SnSTe (P3m1) by r²SCAN+rVV10 => density of states within about 0.2 eV of the Fermi level 0.229 states/eV per atom, mean Fermi velocity 3.253 10⁵ m/s, energy relative to the P2/m structure 48.64 meV/atom